Computed values

ZnSe (zinc selenide), Cl on the Se site, charge +1, atom: Se with 4 Zn at 2.41 to 2.48 Å, 4.0 Å from the defect by PBEsol ΔSCF on r2SCAN geometries (remark: such values missed their lab check, which had only other elements) → Se 3d core-level shift relative to the perfect crystal 0.38 eV